uncovered W(110) vs. NH2/NH-terminated amorphous Si3N4 (4.3 and 4.3 per nm² respectively), initial uptake of HfCl4 after the inhibitor 3-hexyne (100 Pa; a layer with a one-molecule gap in each cell wherever it stays), at 10 Pa precursor by transition-state theory on rev-vdW-DF2//r2SCAN+rVV10 (no better than guessing on published processes) (remark: this method missed its lab check on sticking probabilities; first steps on ideal surfaces, not a film's selectivity; one patch of a glass that a learned potential made; the slab has a lower form; this approach missed its lab check on selectivity; uptake on Si3N4 may be too high; uptake on W(110) is rough) -> log10 of the W(110)/Si3N4 uptake rate ratio at 150 °C -2.4, log10 of the W(110)/Si3N4 uptake rate ratio at 250 °C -2.9